Simulation summary

Cu2NbV3(PO4)6 (P1)
functional: r²SCAN+U
E_f: -2.39 eV atom⁻¹